{"compound": "TiFe2AlO6", "space_group": "P4/mmm", "method": "HSEsol", "calculated energy band gap [eV]": 0.00}
{"compound": "CrRhPd6", "space_group": "P4/mmm", "system": "-3% biaxial strain in the (110) plane", "method": "r2SCAN", "remark": "doubtful", "electronic DOS in a window of about ±0.4 eV centered on the Fermi energy [states/eV per atom]": 1.310, "largest single-site spin moment (m_max) [μ_B]": 3.346, "E(ε) − E(0) [meV per atom]": 16.02, "average of the two in-plane principal stresses (tension taken as positive) [GPa]": -6.250}
{"compound": "MnCo3Ga2", "space_group": "P-3m1", "system": "at 1.5 GPa", "method": "r2SCAN", "magnetic moment [μB/atom]": 0.81}
{"compound": "Fe7Co2", "space_group": "P-3m1", "system": "+1% biaxial strain in the (0001) plane", "method": "PBEsol", "cell volume per atom [Å³ per atom]": 11.2}
{"compound": "POF", "space_group": "P2_1", "method": "r2SCAN+D3(BJ)", "remark": "doubtful", "hole effective mass mh* harmonically averaged over directions [mₑ]": 1.055}
{"compound": "Mn3PbGe2", "space_group": "P6/mmm", "method": "PBEsol", "electronic DOS in a window of about ±0.2 eV centered on the Fermi energy [states/eV per atom]": 0.483, "spin polarisation near the Fermi level [%]": -24.95, "largest single-site spin moment (m_max) [μ_B]": 2.019, "MAE density (easy axis if positive) [MJ/m³]": -0.907, "orbital magnetic moment of the most magnetic element [μ_B]": 0.020, "shear modulus (VRH average) [GPa]": 82.66}
{"compound": "Au3RuF7", "space_group": "Imm2", "method": "PBEsol", "formation energy per atom [eV per atom]": -0.94}
{"compound": "HfZrLiCuSn4", "space_group": "Pmm2", "method": "PBEsol", "electronic DOS in a window of about ±0.2 eV centered on the Fermi energy [states/eV per atom]": 0.480}